First-principles data

When a P monovacancy in monoclinic Ca₃Ge₂P₄ (P2₁/c) (lattice site 4e (0.0, 0.56, 0.75), growth environment where the defect forms most readily) is calculated with r2SCAN with HSE06 band edges (remark: further charges may be stable), the formation energy with Fermi level at valence band top (charge +1) is 0.28 eV and the formation energy with Fermi level at valence band top (charge 0) is 1.62 eV.